[r2SCAN meta-GGA] NbTaAgLiO6 (space group R3): calculated band gap = 2.4 eV
[PET-OMat-S+D3(BJ) (machine-learned potential)] TeSe (space group P3221), +1.6% biaxial strain in the (0001) plane: energy relative to the unstrained cell = 1.379 meV/atom, mean in-plane stress, positive in tension = 0.504 GPa
[DFT-LDA] Sc2Ge2Te5 (space group P-3m1): lowest optical phonon at the zone centre (negative if imaginary) = 38.66 cm⁻¹
[DFT (PBE)] C15 Zn2Zr (space group Fd-3m): density of states within about 0.2 eV of the Fermi level = 1.271 states/eV per atom
[PET-OMAD-S (machine-learned potential)] ordered WSe1.5Te0.5, two-dimensional structure: energy of formation = -0.4 eV/atom
[EAM (force field)] CuNi7 (space group Fm-3m): longitudinal speed of sound in a polycrystal = 5.664 km/s, transverse speed of sound in a polycrystal = 3.069 km/s, elastic Debye temperature = 458.3 K
[DFT (PBEsol)] NbZrPbBaO6 (space group Pmmm): energy of formation = -2.7 eV/atom
[DFT (PBEsol)] zinc-blende AlAs (space group F-43m), -3% uniaxial strain along [111]: static permittivity = 11; vs experiment: unstrained AlAs (zincblende, F-43m): static permittivity = 10.1 (298 K)
[bond-order (force field)] ordered Zn0.25Cd0.75Te (space group P-43m), -2.4% strain applied along the [110] axis: energy relative to the unstrained cell = 2.896 meV/atom, uniaxial stress, positive in tension = -1.179 GPa
[DFT (PBEsol)] TaCoAl10 intermetallic (space group R-3), -2.4% biaxial strain parallel to (0001): density of states within about 0.4 eV of the Fermi level = 0.356 states/eV per atom, energy relative to the unstrained cell = 12.59 meV/atom, mean in-plane stress, positive in tension = -5.691 GPa
[DFT (PBE)] nickel manganese sulfide NiMn2S4 (space group Fd-3m): energy of formation = -0.6 eV/atom
[r2SCAN+rVV10] Ge5Si7 (space group P3m1): calculated band gap = 0.6 eV